Computed values

[RPBE//rev-vdW-DF2] TaCl₅* → TaCl₄* + Cl* on the Al-terminated Al₃Ta(110) surface with 3.6 CH₃CH(CH₂)CH₃/nm² preadsorbed, slab area 1.4 × 10⁻¹⁴ cm² per cell (remark: the layer rearranges into a higher form than its reference, and a lower one may exist; the reactant is unbound in this method, so this means little): transition-state energy relative to the adsorbed reactant = 0.31 eV
[HSE06 ΔSCF on r2SCAN geometries] amorphous phase of In-Ga-Zn-O with 2:3:1 cation stoichiometry, Zn atom (neighbours O at 2.03, 2.08, 2.11, 2.12 and 2.14 Å; nearest metal Ga at 2.92 Å), melt-quench model no. 7, without defects (remark: not checked against measurements; a learned potential made the glass): Zn 2p chemical shift in binding energy, referenced to the average of all Zn sites in the defect-free film = 0.07 eV